Interstitial W in monoclinic HfO2 [P21/c] (charge -3, spin 1/2, about C1 symmetry, nucleus: W with 4 O at 2.09 to 2.23 Å and 6 Hf at 2.57 to 2.75 Å, part of the defect and with the most spin) was studied in PBEsol on HSE06 geometries (remark: transition-metal guests' couplings missed their lab check; this charge is never the stable one; much of the isotropic part may be the PAW potential's error; the PAW potential made test molecules' isotropic parts too large; the orbital term is left out, and may be large; the isotropic part lacks core polarization), where its isotropic component of the ¹⁸³W hyperfine interaction equals 349 MHz.
theta-Ga2Cu was studied in PBEsol, where its a-axis length equals 2.8019 angstrom and its unit cell dimension c equals 5.7466 angstrom. In the lab, it shows a = 2.83, c = 5.84 Å (tetragonal, 3-atom cell).